- 4H-silicon carbide (P63mc), substitutional phosphorus on the silicon site neighboring substitutional titanium on the silicon site, 4H polytype, charge 0, spin 1/2, on the quasi-cubic site of Si and the quasi-cubic site of Si, about C1 symmetry, nucleus: Ti with 4 C at 2.02 to 2.11 Å, part of the defect and with the most spin: PBEsol on HSE06 geometries (remark: transition-metal guests' couplings missed their lab check; much of the isotropic part may be the PAW potential's error; the orbital term is left out, and may be large) isotropic HFCC of titanium-47 15.0 MHz
- MgO (Fm-3m), Ti on Mg's site next to interstitial H, charge 0, spin 1/2, about Cs symmetry, nucleus: Ti with 1 H at 1.62 Å and 6 O at 2.15 to 2.18 Å, part of the defect and with the most spin: r2SCAN on HSE06 geometries (remark: transition-metal guests' couplings missed their lab check; much of the isotropic part may be the PAW potential's error; the orbital term is left out, and may be large; in a test radical the isotropic part was over 25% off the all-electron value) isotropic HFCC of titanium-47 27.8 MHz
- cubic yttrium(III) oxide (Ia-3), substitutional titanium on the yttrium site, charge +2, spin 1/2, on the Y site with 6 O at a mean 2.28 Å, about C1 symmetry, nucleus: Ti with 5 O at 1.85 to 2.13 Å, part of the defect, 2.93 Å from the atom with the most spin: DD-PBE0 on HSE06 geometries (remark: transition-metal guests' couplings missed their lab check) isotropic HFCC of titanium-47 1.61 MHz, axial component of the ⁴⁷Ti hyperfine tensor, (A∥ − a_iso)/2 0.19 MHz
- monoclinic hafnium dioxide, substitutional strontium on the hafnium site neighboring substitutional titanium on the hafnium site, charge -1, spin 1/2, about C1 symmetry, nucleus: Ti with 6 O at 1.84 to 2.17 Å, part of the defect, 2.85 Å from the atom with the most spin: DD-PBE0 on HSE06 geometries (remark: transition-metal guests' couplings missed their lab check; this charge is never the stable one) isotropic HFCC of titanium-47 2.15 MHz, axial component of the ⁴⁷Ti hyperfine tensor, (A∥ − a_iso)/2 -0.17 MHz
- tetragonal SrTiO3 (I4/mcm), Mg on Ti's site next to interstitial H, charge 0, spin 1/2, about C1 symmetry, nucleus: Ti with 6 O at 1.85 to 2.08 Å, 2.02 Å from the atom with the most spin: PBEsol on HSE06 geometries (remark: this charge is never the stable one; some of the distortion may be the host's own) isotropic HFCC of titanium-47 2.41 MHz, axial component of the ⁴⁷Ti hyperfine tensor, (A∥ − a_iso)/2 -0.12 MHz, quadrupole coupling constant eQV_zz/h for titanium-47 15.1 MHz, N↑ − N↓ in the atom's Voronoi cell -0.023 electrons
- anatase titania (I41/amd), substitutional chromium on the titanium site, charge 0, spin 1, about C2v symmetry, nucleus: Ti with 6 O at 1.86 to 2.04 Å, 3.02 Å from the atom with the most spin, mean of 2 alike: PBEsol on HSE06 geometries (remark: hardly checked against measurements for such a metal) isotropic HFCC of titanium-47 -3.50 MHz, axial component of the ⁴⁷Ti hyperfine tensor, (A∥ − a_iso)/2 -0.35 MHz
- wurtzite AlN (P63mc), Li on Al's site next to Ti on Al's site, charge -2, spin 1/2, about Cs symmetry, nucleus: Ti with 4 N at 1.86 to 2.16 Å, part of the defect and with the most spin: r2SCAN on HSE06 geometries (remark: transition-metal guests' couplings missed their lab check; much of the isotropic part may be the PAW potential's error; the orbital term is left out, and may be large; in a test radical the isotropic part was over 25% off the all-electron value) isotropic HFCC of titanium-47 29.1 MHz
- beta-gallia (C2/m), substitutional titanium on the gallium site, charge 0, spin 1/2, on the Ga site with 6 O at a mean 2.00 Å, about Cs symmetry, nucleus: Ti with 6 O at 1.96 to 2.14 Å, part of the defect and with the most spin: HSE06 hybrid DFT (remark: transition-metal guests' couplings missed their lab check; much of the isotropic part may be the PAW potential's error; the orbital term is left out, and may be large) isotropic HFCC of titanium-47 40.4 MHz
- HfSiO4 (I41/amd), La on Hf's site next to Ti on Hf's site, charge +1, spin 1, about C1 symmetry, nucleus: Ti with 7 O at 1.91 to 2.10 Å, part of the defect, 3.03 Å from the atom with the most spin: r2SCAN on HSE06 geometries (remark: transition-metal guests' couplings missed their lab check; in a test radical the isotropic part was over 25% off the all-electron value) isotropic HFCC of titanium-47 0.15 MHz, axial component of the ⁴⁷Ti hyperfine tensor, (A∥ − a_iso)/2 0.02 MHz
- boron nitride (BN) (F-43m), substitutional titanium on the boron site, charge 0, spin 1/2, about D2d symmetry, nucleus: Ti with 4 N at 1.85 Å, part of the defect and with the most spin: HSE06 hybrid DFT (remark: transition-metal guests' couplings missed their lab check; much of the isotropic part may be the PAW potential's error; the orbital term is left out, and may be large) isotropic HFCC of titanium-47 33.2 MHz